First-principles data

| formula | space group | system | functional | remark | result | measured |
|---|---|---|---|---|---|---|
| orthorhombic manganese cobalt silicide (Mn2Co3Si) | Cmmm, No. 65 | (010) surface plane, 17.9 Å film | r²SCAN | - | calculated energy band gap 0.00 eV | - |
| Pb2Sn4ZnHgSe8 | C2/m | - | HSE | doubtful: it includes the strain energy of another functional's geometry | formation energy per atom -0.39 eV per atom | - |
| cubic intermetallic Ta3Mo(110) | Fm-3m, No. 225 | 9.2 Å film | EAM (force field) | - | surface energy per unit area 2.09 J m⁻² | - |
| cubic intermetallic Hf2RuRh | Fm-3m, No. 225 | silver on the rhodium site, 1 in 8 | r²SCAN | - | N(E) within ~0.4 eV of EF 0.663 states/eV per atom | - |
| monoclinic ordered WSe1.5Te0.5 | Pm, No. 6 | two-dimensional crystal, 1 layer | r2SCAN+D3(BJ) | - | formation energy per atom -0.34 eV per atom | - |
| alpha-Al2O3 | R-3c, No. 167 | copper on the aluminum site, 1 in 16 | LAK | - | calculated largest gap near EF 5.299 eV; calculated HOMO-LUMO energy gap ΔEHL 1.797 eV | undoped Al2O3 (α (sapphire), R-3c): band gap 8.8 eV |
| trigonal NbSnS3Se | P3m1, No. 156 | nitrogen on the sulfur site (site 6 of 6), 1 in 18 | HSE06+D3(BJ) | - | substitution energy 1.42 eV | - |
| orthorhombic Mg5CrSi6O18 | Ima2, No. 46 | far pair | r²SCAN | - | calculated largest gap near EF 1.293 eV; calculated HOMO-LUMO energy gap ΔEHL 1.293 eV | - |
| hexagonal aluminum boride (AlB2) | P6/mmm, No. 191 | - | r²SCAN | - | formation energy per atom -0.05 eV per atom | formation enthalpy -16 kcal/mol, or -0.231 eV/atom (298 K) |
| MnRh3Zn4 | P4/mmm | neutral Rh vacancy (8-fold site), 32-atom cell | r²SCAN | - | average nearest-neighbor outward relaxation at the defect site -0.049 Å; maximum host-atom displacement 0.049 Å | - |
| C40 CrSi2(0001) | P6_222, No. 180 | 8.4 Å film | rSCAN | doubtful: it includes the strain energy of another functional's geometry | surface energy per unit area 1.98 J m⁻² | - |
| orthorhombic intermetallic Mn2PtCu | F222, No. 22 | - | SevenNet-l3i5 (machine-learned potential) | not the ground state | bulk modulus B0 71 GPa | - |
| hexagonal SrHOBr(11-20) | P6_3mc, No. 186 | 6.2 Å film | WC | - | E_vac − E_CBM 1.11 eV | - |
| triclinic Na2H2Ni3P2O10 | P-1, No. 2 | sulfur on the oxygen site (site 3 of 4), 1 in 20 | r²SCAN | - | unit-cell edge length a 5.050 Å; lattice constant b 5.676 Å; c lattice constant 7.675 Å; ⟨dNN⟩ at the dopant site 2.043 Å; ΔV_atom/V_atom 3.714 % | - |
| trigonal CsLiTeCl6 | P312, No. 149 | - | mBEEF | - | calculated energy band gap 3.34 eV | - |
| ScTiNi | P-62m | (10-10) surface, 3.6 Å film | MS-B86bl | doubtful | electron work function 2.79 eV | - |